Computed values

loss of one H atom from adsorbed CH₃CH₂CH₂ to the Si/Ti-terminated Ti₅Si₃(0001) surface, leaving CH₃CH₂CH* and H*; RPBE//rev-vdW-DF2 (remark: the program warned about an electronic state; the barrier may be too low, as DFT didn't follow the whole path); activation barrier from the adsorbed reactant: 1.12 eV